DFT results

Compound, Symmetry, Functional, Remark, Result
Fe₂MnNi₆O₁₆Si₃, "R3m, no. 160", HSE06, -, calculated least direct gap 3.00 eV
Sc₆Si, "R3̄, no. 148", r2SCAN, -, volume 24 Å³/atom
Cr₂NiO₆Zr, "Pca2₁, no. 29", r²SCAN+U, -, calculated least direct gap 2.59 eV
GeInO, "P2₁/m, no. 11", r2SCAN, -, calculated band gap 0.9 eV
O₅Sn₃Ti, "P1̄, no. 2", r²SCAN+rVV10, -, formation energy -2.1 eV/atom
Y2TiAl, Pmma, r2SCAN, -, density 4.21 g/cm³; energy above competing phases 176 meV/atom; cohesive energy 4.22 eV/atom; states at Fermi level 0.73 per eV per atom
Cr₄CuS₈V, "Pmma, no. 51", r2SCAN, -, bulk modulus 97 GPa
HfTi2Co4Sn2Sb, Imm2, PBEsol, the magnetic order is undecided, largest atomic moment 0.75 μB; magnetisation 0.07 T; size of the spin polarisation at Fermi level 92 %; lead of parallel spins over the best other order 1 meV per magnetic atom